First-principles data

According to r2SCAN meta-GGA, the P_N–N_i complex in gallium nitride (GaN) (q = +1) (remark: such values missed their lab check, which had only other elements) has an initial-state Ga 2p binding-energy shift from the perfect crystal (one atom 3.3 Å from the defect's centre, the highest in value of 3 sorts there) of 0.47 eV, an initial-state Ga 2p binding-energy shift from the perfect crystal (one atom 3.4 Å from the defect's centre, the lower in value of 2 sorts there) of 0.39 eV, an initial-state Ga 2p binding-energy shift from the perfect crystal (one atom 3.4 Å from the defect's centre, the higher in value of 2 sorts there) of 0.61 eV, an initial-state Ga 2p binding-energy shift from the perfect crystal (one atom 3.5 Å from the defect's centre) of 0.57 eV and an initial-state Ga 2p binding-energy shift from the perfect crystal (one atom 5.0 Å from the defect's centre) of 0.71 eV.
At the r2SCAN meta-GGA level, the Al_Ga–Ga_i complex in monoclinic gallium oxide (net charge +1, at the Ga lattice position having 4 O atoms 1.84 to 1.87 Å away) (remark: such values missed their lab check, which had only other elements) shows an initial-state Ga 2p binding-energy shift from the perfect crystal (one atom 1.3 Å from the defect's centre) of 0.33 eV, an initial-state Ga 2p binding-energy shift from the perfect crystal (mean over 2 atoms 3.2 Å from the defect's centre) of 0.32 eV, an initial-state Ga 2p binding-energy shift from the perfect crystal (one atom 3.3 Å from the defect's centre, the lower in value of 2 sorts there) of 0.35 eV, an initial-state Ga 2p binding-energy shift from the perfect crystal (mean over 2 atoms 3.3 Å from the defect's centre, the higher in value of 2 sorts there) of 0.57 eV, an initial-state Ga 2p binding-energy shift from the perfect crystal (mean over 2 atoms 3.8 Å from the defect's centre) of 0.32 eV and an initial-state Ga 2p binding-energy shift from the perfect crystal (one atom 4.2 Å from the defect's centre) of 0.17 eV.
According to r2SCAN meta-GGA, the Si_As–H_i complex in gallium arsenide (GaAs) (q = 0) (remark: such values missed their lab check, which had only other elements; one k-point can split like atoms by about 0.3 eV) has an initial-state Ga 2p binding-energy shift from the perfect crystal (one atom 2.5 Å from the defect's centre) of 0.25 eV, an initial-state Ga 2p binding-energy shift from the perfect crystal (one atom 2.6 Å from the defect's centre) of -0.44 eV and an initial-state Ga 2p binding-energy shift from the perfect crystal (mean over 2 atoms 2.7 Å from the defect's centre) of -0.44 eV.